PBEsol predicts that NbLiO2 (R3m) has a lowest ω_opt(Γ) (< 0 if imaginary) of 197.6 cm-1, a ⟨ε_∞⟩ of 8.441, an average κ_L at 300 K of 24.07 W m⁻¹ K⁻¹, a κ_lat ⊥ c at 300 K of 32.22 W m⁻¹ K⁻¹, a c-axis phonon thermal conductivity κ_ph at T = 300 K of 7.780 W m⁻¹ K⁻¹ and an isotropic average of the lattice thermal conductivity tensor at 300 K in the absence of isotopic disorder of 24.35 W m⁻¹ K⁻¹. r²SCAN predicts that PbO2 (C2/m) has a lowest ω_opt(Γ) (< 0 if imaginary) of 75.79 cm-1.